crystal	symmetry	system	functional	remark	E_form [eV]
MgCd5S4Te2	P3m1	Vac_S^0 center (site 4 of 4), 36-site supercell, all Δμ = 0 relative to the elemental phases	optB88-vdW	doubtful: it includes the strain energy of another functional's geometry	2.63
NpSi2	C2/c	Vac_Np^0 center, Si-rich case, periodic cell with 24 atoms	optPBE-vdW	doubtful: it includes the strain energy of another functional's geometry	2.33
Sc10Ge3Te3	P-62m	neutral Sc-on-Te antisite, 32-atom cell, from the pure elements	DFT-HSE06	doubtful: it includes the strain energy of another functional's geometry	3.46
ZrTa4C5	I4/mmm	Vac_Zr^0 center, 50-site supercell, all Δμ = 0 relative to the elemental phases	r²SCAN-L	doubtful: it includes the strain energy of another functional's geometry	5.11
glaserite-type K3NaMo2O8	P-3m1	F_i^0 center, 42-site supercell, all Δμ = 0 relative to the elemental phases	r²SCAN+rVV10	-	-1.29
NbPd14Au	P4/mmm	Vac_Pd^0 center (site 1 of 5), 32-site supercell, all Δμ = 0 relative to the elemental phases	mBEEF	doubtful: it includes the strain energy of another functional's geometry	1.50
AlB3N3As	Pm	neutral N vacancy (site 1 of 3), 32-atom cell, from the pure elements	DFT-r2SCAN	-	3.03
Ca3Cu4Si2	C2/m	Si_i^0 center, 27-site supercell, all Δμ = 0 relative to the elemental phases	DFT-HSE06	doubtful: it includes the strain energy of another functional's geometry	0.06